## FeNi4 in I4/m
r2SCAN meta-GGA results
shear modulus: 94 GPa
Young's modulus: 245 GPa

## CsPt4Ge4 in I4/m
r2SCAN meta-GGA results
shear modulus: 41 GPa
Young's modulus: 109 GPa